Simulation summary

formula  space group  case  method  remark  result
rhombohedral KNaPb2Br6  R3  neutral Br_Pb center (site 2 of 2), 30-site supercell, all Δμ = 0 relative to the elemental phases  DFT-LDA  doubtful: it includes the strain energy of another functional's geometry  E_f 3.23 eV
V2AuS4  Imm2  -  r2SCAN+rVV10  -  ΔH_f -0.94 eV atom⁻¹
Zn12Sb5As3O24  P1  -  DFT-LDA  -  hole effective mass (harmonic mean over directions) 2.930 mₑ
monoclinic In3Ga3P2Sb4  Cm  -  HISS  -  average DOS within approximately ±0.4 eV of the Fermi level 0.031 states/eV per atom
orthorhombic TiNbRu3Al  Amm2  -  vdW-DF-cx  doubtful: it includes the strain energy of another functional's geometry  ΔH_f -0.64 eV atom⁻¹
K2Li2ThS4  C2/m  Ba substituting for K, 1 in 8  MS0  doubtful: the moment doesn't fit the electron count, so bands are partly filled on this k-mesh  total spin moment per cell 0.776 μ_B; highest spin magnetic moment among all atomic sites 0.184 μ_B
orthorhombic Li2O (lithium oxide)  Pnma  -  HSE12s  -  computed direct gap E_g,dir 7.871 eV
tetragonal HfZrTa2Ge2  I4mm  W_Ta center, 1 of 10 replaced  r2SCAN meta-GGA  -  length of lattice vector a 3.861 Å; lattice parameter c 14.76 Å; ⟨d⟩ from the doped site to its 8 NNs 2.726 Å; volumetric strain based on volume per atom -0.469 %
tetragonal Ta2Ru3IrAl2  P4mm  (110) slab, slab thickness = 8.7 Å  DFT (PBEsol)  -  E_surf 2.34 J m-2
SrInP  P4/nmm  (100) surface, 4.3 Å film  TM  -  ionization potential 3.53 eV
YSc2InN  P4/mmm  neutral Y-on-Sc antisite, 30-atom cell  WC  -  average DOS within approximately ±0.4 eV of the Fermi level 0.473 states/eV per atom
TeSe2  -  Ga_Te center in a sheet, 1 of 16 replaced  AM05  -  work function φ 5.65 eV
orthorhombic Ti2NbSn  Ama2  -  r2SCAN meta-GGA  -  average DOS within approximately ±0.4 eV of the Fermi level 1.289 states/eV per atom
rhombohedral AgCu8  R-3  (0001) slab, slab thickness = 12.5 Å  r2SCAN meta-GGA  -  E_surf 1.63 J m-2
orthorhombic B5N4P  Imm2  O_N center (site 2 of 2), 1 of 20 replaced  HSE06 hybrid DFT  doubtful: it includes the strain energy of another functional's geometry  substitution energy 1.65 eV
tetragonal Ru2CuAl3  P4/mmm  -  AM05  doubtful: it includes the strain energy of another functional's geometry  ΔH_f -0.53 eV atom⁻¹
rhombohedral Hf2PSe2  R-3m  Mo_Hf center, 1 of 14 replaced  optB88-vdW  -  average DOS within approximately ±0.4 eV of the Fermi level 0.265 states/eV per atom
orthorhombic VW3N4  Imm2  (100) slab, slab thickness = 5.7 Å  DFT (PBEsol)  -  work function φ 4.62 eV
tetragonal CaMgLa2  P4/mmm  Zr_Ca center, 1 of 8 replaced  DFT (PBEsol)  -  substitution energy 0.83 eV
MgScCo4B4  P4/mmm  neutral Mg vacancy, 40-atom cell, from the pure elements  HSE06 hybrid DFT  doubtful: it includes the strain energy of another functional's geometry  E_f 2.84 eV
tetragonal YTi2Al4  I4/mmm  (100) slab, slab thickness = 10.3 Å  HISS  -  computed energy gap 0.00 eV
hexagonal Pd5Zn  P-62m  (10-10) slab, slab thickness = 8.2 Å  r2SCAN meta-GGA  -  E_surf 1.79 J m-2
rhombohedral LaAu4AgGa2  R-3m  (11-20) slab, slab thickness = 11.1 Å  r2SCAN meta-GGA  -  E_surf 0.87 J m-2
orthorhombic CoNiInSb  Pmma  -  HSE06 hybrid DFT  -  computed energy gap 0.00 eV
TaIr  Pmma  W substituting for Ir (site 1 of 2), 1 in 12  DFT (PBEsol)  -  average DOS within approximately ±0.4 eV of the Fermi level 0.778 states/eV per atom
tetragonal Mg2Zr2Zn  I4/mmm  -  SG4  -  average volume per atom 20.2 A^3/atom
tetragonal Mn2FeAl3  P4/mmm  (110) slab, slab thickness = 8.0 Å  HLE17  doubtful  work function φ 5.16 eV
tetragonal LaY2Pd9  P4/mmm  neutral V_Pd center (site 1 of 4), 24-site supercell, all Δμ = 0 relative to the elemental phases  PET-OMAD-S (machine-learned potential)  -  E_f 0.70 eV
tetragonal CaAg4Zn2  I4/mmm  -  HSE06 hybrid DFT  -  average DOS within approximately ±0.2 eV of the Fermi level 0.292 states/eV per atom
Sc2InSe  R-3m  -  HISS  -  computed energy gap 0.00 eV
monoclinic Li2Ba2ZrS5  C2/m  (010) slab, slab thickness = 6.0 Å  r2SCAN meta-GGA  -  E_vac − E_CBM 3.90 eV
orthorhombic Sr2Pd3ZnAl2Ga2  I212121  -  DFT-LDA  doubtful: it includes the strain energy of another functional's geometry  ΔH_f -0.63 eV atom⁻¹